| formula | symmetry | case | method | result | lab value |
|---|---|---|---|---|---|
| TiIrO4 | No. 65 | uniaxially strained by -2% along [001] | MACE-MPA-0 (machine-learned potential) | volume 11 Å³ per atom | - |
| Zr4Co4Sb3As | No. 215 | - | GGA-PBEsol | mean electron effective mass 1.85 electron masses | - |
| Si2C3 | No. 119 | - | DFT-LDA | volume 9 Å³ per atom | - |
| zinc oxide | No. 136 | - | PBE+D3(BJ) | shear modulus (Hill average) 31.02 GPa; Young's modulus (Hill average) 86.04 GPa; energy relative to the wurtzite structure 33.23 meV/atom | ZnO (P63mc): Young's modulus = 120 GPa (303 K); ZnO (wurtzite, P63mc): shear modulus = 43 GPa (single crystal, average computed from measured stiffnesses) |